First-principles data

Crystal & Case & Method & Remark & Result \\
\hline
gas-phase reaction Co(iPr-amd)2 + NH3 → Co(NH2)(iPr-amd) + HiPr-amd & iPr-amd: N,N'-diisopropylacetamidinato & ωB97M-V//PBE0-D3(BJ) & not checked against measurements & enthalpy of reaction at 298 K 99.9 kJ mol⁻¹; reaction Gibbs energy, Δ$_r$G, at T = 298 K and p = 1 bar 83 kJ mol⁻¹; reaction Gibbs energy, Δ$_r$G, at T = 500 K and p = 1 bar 68 kJ mol⁻¹; reaction Gibbs energy, Δ$_r$G, at T = 700 K and p = 1 bar 53 kJ mol⁻¹ \\
the gas-phase reaction IrCl3 + H2 → IrHCl2 + HCl & - & CCSD(T)//PBE0-D3(BJ) & not checked against measurements; the program warned about an electronic state & enthalpy of reaction at 298 K -27.0 kJ mol⁻¹ \\
the gas-phase reaction cyclo[CH(CH3)CH2CH2CH2CH2CH2] → cyclo[C(CH3)CH2CH2CH2CH2CH2] + H & - & PBE0-D3(BJ) & not checked against measurements & enthalpy of reaction at 298 K 384.0 kJ mol⁻¹; entropy change on reaction at a temperature of 298 K and a pressure of 1 bar 130 J/(mol K) \\
gas-phase reaction IrCl(CO)$_3$ + HCOOH → Ir(HCOO)(CO)$_3$ + HCl & - & PW6B95-D3(BJ)//ωB97X-D3(BJ) & the same calculation in ωB97M-V missed its lab check on transition metals' reaction enthalpies & ΔH$_{rxn}$ at 298 K 43.5 kJ mol⁻¹ \\
the gas-phase reaction HfCpCl3 + SiH3OH → Hf(OSiH3)CpCl2 + HCl & second reactant: a molecular model of a lone silanol, in its smallest model; surface modeled: silica & PBE0-D3(BJ)//ωB97X-D3(BJ) & not checked against measurements & ΔH$_{rxn}$ at 298 K 3.0 kJ mol⁻¹ \\
gas-phase reaction TaCl5 + H2O → TaCl4(OH) + HCl & - & r2SCAN-D4//PBE0-D3(BJ) & not checked against measurements & enthalpy of reaction at 298 K -7.8 kJ mol⁻¹ \\
gas-phase silylation Ru(C2H5)Cp(CO)2 + SiHCl3 → Ru(SiCl3)Cp(CO)2 + C2H6 & - & PW6B95-D3(BJ)//ωB97X-D3(BJ) & not checked against measurements & ΔH$_{rxn}$ at 298 K -165.6 kJ mol⁻¹ \\
the gas-phase reaction Al(CH3CH(CH2)CH3)2(CH3O) → Al(CH3CH(CH2)CH3)(CH3O)(CH3) + CH3CHCH2 & - & rev-vdW-DF2//PBE0-D3(BJ) & the same calculation in ωB97M-V missed its lab check & enthalpy of reaction at 298 K 71.8 kJ mol⁻¹ \\